Calculated properties

According to PBE, the (110) surface of TiCoCu2 (Pmmm) (6.5 Å film) has an average nearest-neighbor distance of 2.415 angstrom, a film thickness measured between the outermost atomic centers of 4.564 angstrom and a shortest interatomic distance of 2.379 angstrom. According to PBE, the (100) surface of PtNiGeSi (Pmn21) (7.1 Å film) has an average nearest-neighbor distance of 2.347 angstrom, a film thickness measured between the outermost atomic centers of 5.696 angstrom and a shortest interatomic distance of 2.239 angstrom. According to PBEsol, the (11-20) surface of ZrTiN2 (P-6m2) (9.1 Å film) has an average nearest-neighbor distance of 2.080 angstrom, a film thickness measured between the outermost atomic centers of 7.724 angstrom and a shortest interatomic distance of 1.963 angstrom. At the PBEsol level, the (11-20) facet of TiMoN2 (P-6m2, no. 187) (5.7 Å thick film) shows an average nearest-neighbor distance of 2.032 angstrom, a film thickness measured between the outermost atomic centers of 4.160 angstrom and a shortest interatomic distance of 1.972 angstrom. According to PBEsol, the (010) surface of monoclinic ZrO2 (P21/c) (7.8 Å film) has an average nearest-neighbor distance of 2.016 angstrom, a film thickness measured between the outermost atomic centers of 6.805 angstrom and a shortest interatomic distance of 1.920 angstrom. At the r2SCAN level, the (100) facet of In2GaAs2Sb (Imm2, no. 44) (6.5 Å thick film) shows an average nearest-neighbor distance of 2.554 angstrom, a film thickness measured between the outermost atomic centers of 4.889 angstrom and a shortest interatomic distance of 2.419 angstrom. According to PBE, the (11-20) surface of CuPt-ordered InGaSb2 (R3m) (6.8 Å film) has an average nearest-neighbor distance of 2.735 angstrom, a film thickness measured between the outermost atomic centers of 5.247 angstrom and a shortest interatomic distance of 2.674 angstrom. According to PBE+D3(BJ), a two-dimensional crystal of ordered BiSbSe0.5Te2.5 (Cm, no. 8) (1 ML) has an average nearest-neighbor distance of 3.024 angstrom, a geometric thickness (center to center of the outermost atoms) of 7.495 angstrom, a cell parameter a of 4.255 angstrom and a b lattice parameter of 7.364 angstrom. At the PBEsol level, the (110) facet of Au (13.0 Å thick film) shows an average nearest-neighbor distance of 2.840 angstrom, a film thickness measured between the outermost atomic centers of 11.39 angstrom and a shortest interatomic distance of 2.819 angstrom. At the PBE level, the (001) facet of Ti2MoSi6 (C222, no. 21) (6.5 Å thick film) shows an average nearest-neighbor distance of 2.574 angstrom, a film thickness measured between the outermost atomic centers of 4.413 angstrom and a shortest interatomic distance of 2.563 angstrom. According to PBEsol, the (001) facet of CrB-type YbSi (3.8 Å thick film) has an average nearest-neighbor distance of 2.655 angstrom, a film thickness measured between the outermost atomic centers of 2.089 angstrom and a shortest interatomic distance of 2.321 angstrom. According to PBE, the (100) surface of Ga5As3Sb2 (C2) (18.8 Å film) has an average nearest-neighbor distance of 2.546 angstrom, a film thickness measured between the outermost atomic centers of 18.01 angstrom and a shortest interatomic distance of 2.474 angstrom. At the PBE level, a (111)-oriented film of Co (≈10 Å thick, Co → Ru substitution at the outermost Co sites) shows an average nearest-neighbor distance of 2.443 angstrom, a geometric thickness (center to center of the outermost atoms) of 8.365 angstrom and a separation between a replacement atom and the closest atom in the rest of the thin film of 2.568 angstrom. At the PBE level, the (11-20) facet of ordered Al2P0.5Sb0.5Bi (P3m1, no. 156) (10.8 Å thick film) shows an average nearest-neighbor distance of 2.588 angstrom, a film thickness measured between the outermost atomic centers of 9.657 angstrom and a shortest interatomic distance of 2.306 angstrom. According to PBEsol, the (100) facet of CoNiSi (Pnma, no. 62) (7.4 Å thick film) has an average nearest-neighbor distance of 2.272 angstrom, a film thickness measured between the outermost atomic centers of 6.482 angstrom and a shortest interatomic distance of 2.232 angstrom. At the PBEsol level, the (100) facet of Ga3PAs2 (Imm2, no. 44) (4.0 Å thick film) shows an average nearest-neighbor distance of 2.337 angstrom, a film thickness measured between the outermost atomic centers of 2.587 angstrom and a shortest interatomic distance of 2.289 angstrom. At the PBEsol level, the (100) facet of AgAl6 (C2/m, no. 12) (8.7 Å thick film) shows an average nearest-neighbor distance of 2.747 angstrom, a film thickness measured between the outermost atomic centers of 7.735 angstrom and a shortest interatomic distance of 2.725 angstrom. At the PBE level, the (001) facet of orthorhombic WP (12.5 Å thick film) shows an average nearest-neighbor distance of 2.462 angstrom, a film thickness measured between the outermost atomic centers of 11.59 angstrom and a shortest interatomic distance of 2.429 angstrom. According to PBEsol, the (010) facet of In6As5Sb (Cm, no. 8) (19.6 Å thick film) has an average nearest-neighbor distance of 2.638 angstrom, a film thickness measured between the outermost atomic centers of 18.01 angstrom and a shortest interatomic distance of 2.607 angstrom. According to PBE, the (11-20) facet of MoSiC2 (P3m1, no. 156) (6.2 Å thick film) has an average nearest-neighbor distance of 1.883 angstrom, a film thickness measured between the outermost atomic centers of 4.949 angstrom and a shortest interatomic distance of 1.805 angstrom. According to r2SCAN, the (110) facet of rock-salt ZnO (6.0 Å thick film) has an average nearest-neighbor distance of 2.007 angstrom, a film thickness measured between the outermost atomic centers of 4.438 angstrom and a shortest interatomic distance of 2.003 angstrom. At the PBEsol level, the (11-20) facet of ordered In0.5Sc0.5N (P3m1, no. 156) (7.1 Å thick film) shows an average nearest-neighbor distance of 2.055 angstrom, a film thickness measured between the outermost atomic centers of 5.447 angstrom and a shortest interatomic distance of 2.008 angstrom. At the r2SCAN level, the (001) facet of Cu (19.6 Å thick film) shows an average nearest-neighbor distance of 2.513 angstrom, a film thickness measured between the outermost atomic centers of 17.75 angstrom and a shortest interatomic distance of 2.489 angstrom. At the PBEsol level, the (001) facet of ZrAgGe (I4/mmm, no. 139) (7.2 Å thick film) shows an average nearest-neighbor distance of 2.740 angstrom, a film thickness measured between the outermost atomic centers of 4.713 angstrom and a shortest interatomic distance of 2.740 angstrom.